YAlO3 (Pnma) (+1% biaxial strain in the (100) plane) was studied in LAK, where its calculated minimum vertical band gap equals 6.316 eV. Ba1 Br1 Ca1 Sb1 (R-3m) was studied in DD-r2SCANH, where its calculated minimum vertical band gap equals 3.189 eV. K2ZrPoO6 (Fm-3m) was studied in SCAN, where its calculated minimum vertical band gap equals 0.932 eV. Within HISS, Al1 Ga1 P2 Se4 Te4 (P1) is found to have a calculated minimum vertical band gap of 1.752 eV.